| Formula | System | Functional | Remark | dTS(Si–Cl) of the bond formed in the reaction [Å] | dTS(H–Ge) of the bond formed in the reaction [Å] | Si–H separation at the saddle point for the bond that breaks [Å] | Cl–Ge separation at the saddle point for the bond that breaks [Å] | Lower bound on ν_imag of the transition state [cm-1] | ΔZPE‡ relative to the separated reactants [eV] |
|---|---|---|---|---|---|---|---|---|---|
| Cl-covered Si0.5Ge0.5(100)-(2×1) in which both atoms of every dimer carry one Cl each | reaction Cl* + Si3H8 → H* + SiH(SiH3)2Cl, 1.22 nm² periodic slab model | r2SCAN+rVV10 | one random arrangement of the alloy | 2.66 | 1.64 | 1.68 | 3.05 | 150 | 0.03 |